DFT results

An O atom (bonded to 1 In and 2 Ga; 2.70 Å from the defect) at interstitial H (charge -1; as H on metal; nearest metals Ga at 1.6 Å, In at 2.1 Å, Ga at 3.0 Å, Ga at 3.1 Å and Ga at 3.4 Å) in amorphous indium gallium oxide with an atomic In:Ga ratio of 2:1 was studied in HSE06 on r2SCAN geometries (remark: such values missed their lab check; a learned potential made the glass; usually not the lowest form at this charge), where its ¹⁷O quadrupolar coupling constant C_Q equals 4.12 MHz.
An O atom (bonded to 3 Ga; 2.08 Å from the defect) at an O vacancy (charge 0; the missing O was bonded to 3 Ga; nearest metals Ga at 1.5 Å, Ga at 1.5 Å, Ga at 2.0 Å, Ga at 3.2 Å and Zn at 3.3 Å) in amorphous Ga-Zn oxide (Ga:Zn = 5:1) was studied in DFT (r2SCAN) (remark: such values missed their lab check; a learned potential made the glass), where its ¹⁷O quadrupolar coupling constant C_Q equals 2.43 MHz and its electric field gradient asymmetry parameter equals 0.60.
An O atom (bonded to 2 In and 1 Zn; to 2 In and 2 Zn without the defect; 3.46 Å from the defect) at interstitial H (charge -1; as a hydroxyl; nearest metals Zn at 2.4 Å, In at 2.5 Å, Zn at 2.6 Å, In at 2.8 Å and In at 3.1 Å) in amorphous indium zinc oxide with an atomic In:Zn ratio of 2:1 was studied in LAK on r2SCAN geometries (remark: such values missed their lab check; a learned potential made the glass; metals trap two of the electrons, and in HSE06 such forms are almost never as stable as charge +1; includes a lasting rearrangement of the glass), where its ¹⁷O quadrupolar coupling constant C_Q equals 3.73 MHz.
An O atom (bonded to 2 Ga and 1 Zn; 3.39 Å from the defect) at an O vacancy holding two H (charge +2; as one H on metal and a hydroxyl; the missing O was bonded to 2 Ga and 1 Zn; nearest metals Ga at 1.8 Å, Ga at 1.9 Å, Zn at 3.2 Å, Ga at 3.4 Å and Ga at 3.5 Å) in amorphous Ga-Zn oxide (Ga:Zn = 2:1) was studied in DFT (r2SCAN) (remark: such values missed their lab check; a learned potential made the glass), where its ¹⁷O quadrupolar coupling constant C_Q equals 5.55 MHz and its electric field gradient asymmetry parameter equals 0.83.
Within LAK on r2SCAN geometries, an O atom (bonded to 1 In and 2 Ga; to 2 In and 2 Ga without the defect; 2.59 Å from the defect) at interstitial H (charge -1; as a hydroxyl; nearest metals Ga at 2.3 Å, Ga at 2.5 Å, In at 2.6 Å, In at 3.1 Å and In at 3.2 Å) in a-InGaZnO (In:Ga:Zn = 3:2:1) (remark: such values missed their lab check; a learned potential made the glass; metals trap two of the electrons, and in HSE06 such forms are almost never as stable as charge +1; includes a lasting rearrangement of the glass) is found to have a ¹⁷O quadrupolar coupling constant C_Q of 5.25 MHz.
An O atom (neighbours Ga at 1.83 Å (which has 4 O), Ga at 1.92 Å (3 O), In at 2.14 Å (6 O); 3.02 Å from the defect) at an O vacancy holding one H (charge -1; as H on metal; the missing O was bonded to 1 In and 2 Ga; nearest metals Ga at 1.3 Å, Ga at 1.8 Å, In at 2.4 Å, Ga at 3.1 Å and Ga at 3.6 Å) in amorphous indium gallium oxide with an atomic In:Ga ratio of 1:5 was studied in HSE06 on r2SCAN geometries (remark: such values missed their lab check; a learned potential made the glass; the structure isn't a minimum in HSE06; it may ionize in a larger cell; metals trap two of the electrons, and in HSE06 such forms are almost never as stable as charge +1), where its ¹⁷O quadrupolar coupling constant C_Q equals 3.84 MHz and its electric field gradient asymmetry parameter equals 0.71.
Within DFT (r2SCAN), an O atom (bonded to 4 Zn; 3.05 Å from the defect) at interstitial H (charge -1; as a hydroxyl; nearest metals Zn at 2.2 Å, Zn at 2.4 Å, Zn at 2.5 Å, Zn at 2.5 Å and Zn at 2.6 Å) in amorphous indium zinc oxide with an atomic In:Zn ratio of 1:2 (remark: such values missed their lab check; a learned potential made the glass; it may ionize in a larger cell; metals trap two of the electrons, and in HSE06 such forms are almost never as stable as charge +1; includes a lasting rearrangement of the glass) is found to have a ¹⁷O quadrupolar coupling constant C_Q of 2.12 MHz and an electric field gradient asymmetry parameter of 0.52.
An O atom (bonded to 2 In and 2 Zn; 3.07 Å from the defect) at an O vacancy (charge 0; the missing O was bonded to 4 Zn; nearest metals Zn at 1.7 Å, Zn at 1.7 Å, Zn at 1.8 Å, Zn at 2.4 Å and Zn at 3.2 Å) in amorphous indium zinc oxide with an atomic In:Zn ratio of 1:5 was studied in HSE06 on r2SCAN geometries (remark: such values missed their lab check; a learned potential made the glass), where its ¹⁷O quadrupolar coupling constant C_Q equals -2.00 MHz.